DFT results

1. Hf3ZrNbC3N2 in #44: r2SCAN formation energy from the elements -1.43 eV/atom
2. WSSe in #160: LDA formation energy from the elements -0.82 eV/atom
3. TaNb7N8 in #25: PBEsol formation energy from the elements -1.35 eV/atom
4. cubic cesium lead bromide: r²SCAN+D3(BJ) formation energy from the elements -1.64 eV/atom